ordered BeCd0.25Zn0.75Te2 (P3m1) / PET-MAD-S 1.6 (machine-learned potential) / formation energy: -0.5 eV/atom
MgTaRh2 (P4/mmm) / PBEsol / formation energy: -0.5 eV/atom
AgNa4I5 (Immm) / rev-vdW-DF2 / formation energy: -1.3 eV/atom
ZrCrCN (R3m) / PET-OMat-S (machine-learned potential) (remark: not the ground state) / formation energy: -0.7 eV/atom
ScOBr (C2/m) / r²SCAN+D3(BJ) / formation energy: -3.2 eV/atom
Eu2NiPdZn2Al4 (Amm2) / HSE06 / formation energy: -0.5 eV/atom
RuW2NbC4 (Cmm2) / r²SCAN+SOC / formation energy: -0.1 eV/atom
ZrTiPbS2 (Cmcm) / PBEsol / formation energy: -0.8 eV/atom
Sc2O2S (P-3m1) / WC (remark: doubtful: it includes the strain energy of another functional's geometry) / formation energy: -3.1 eV/atom [measured: Sc2O2S (hexagonal, P63/mmc): formation enthalpy = -1828 kJ/mol (298 K)]
NaK2As (F-43m) / PBEsol / formation energy: -0.3 eV/atom
VPt (P4/mmm) / RPA@PBEsol (remark: doubtful: it includes the strain energy of another functional's geometry) / formation energy: -0.6 eV/atom
Sn3TeSe8 (R-3m) / r²SCAN+rVV10 / formation energy: -0.3 eV/atom
Mg6SeO5 (P31m) / BLYP / formation energy: -2.6 eV/atom
ZrAu (Pmma) / HSE06 (remark: doubtful: it includes the strain energy of another functional's geometry) / formation energy: -0.5 eV/atom
InTl2Sc6S3 (C2/m) / HSE06 / formation energy: -1.3 eV/atom
AlCuPt2 (Pmmm) / AM05 / formation energy: -0.7 eV/atom